Simulation summary

When Ti-doped monoclinic Hf0.5Zr0.5O2 (P21/c) with 6.25% of cation sites substituted (εxx = εyy = +2% referred to the polar phase's (001) plane, this phase's own lowest-energy orientation, one SQS realization, Hf15Zr15Ti2O64) is calculated with r2SCAN+rVV10, the Bader charge of Ti (average) is 2.35 e, the Bader charge of Hf (average) is 2.72 e, the Bader charge of Zr (average) is 2.68 e and the Bader charge of O (average) is -1.34 e.

We ran r2SCAN+rVV10 on Ti-doped monoclinic ZrO2 (P21/c) with 6.25% of cation sites substituted (εxx = εyy = +3% referred to the polar phase's (111) plane, this phase's own lowest-energy orientation, one SQS realization, Zr30Ti2O64) and found that its Bader charge of Ti (average) is 2.35 e, its Bader charge of Zr (average) is 2.68 e and its Bader charge of O (average) is -1.33 e.

We ran r2SCAN+rVV10 on Pca2₁ HfO2 with 6.25% Ti on the cation sites (εxx = εyy = +1% referred to the polar phase's (111) plane, this phase's own lowest-energy orientation, one SQS realization, Hf30Ti2O64) and found that its Bader charge of Ti (average) is 2.36 e, its Bader charge of Hf (average) is 2.73 e and its Bader charge of O (average) is -1.35 e.